First-principles data

formula, symmetry, method, onset of direct absorption at 1 per μm [eV], computed onset above band gap [eV], onset of direct absorption at 10 per μm [eV], direct absorption at 589 nm [per μm], efficiency of an ideal solar cell 0.5 μm thick by direct absorption [%]
Cs₄Ce₃YS₈ (cesium cerium yttrium sulfide), "R-3m, No. 166", r2SCAN+rVV10 shifted to the HSE06 gap, 2.98, 0.17, 5.26, 0.00, 4.4
KBa₂CeF₈ (potassium barium cerium fluoride), "I-4m2, No. 119", r2SCAN+U shifted to the HSE06 gap, 6.42, 1.64, 10.10, 0.00, 0.0